Calculated properties

Compound  Space group  System  Method  Surface energy per unit area [J m-2]
PdHfTi2S6  R-3  (10-17) surface  r2SCAN  0.50
Be1 Cs1 Nb1 Se4  I-4  (1 3 0) face  r2SCAN  0.13
SrLa3Cr2Ru2O12  P1  (001) surface  r2SCAN  1.40
Cu1 Ni2 Si1  I4/mmm  (1 1 2) face, spin-restricted  r2SCAN  1.62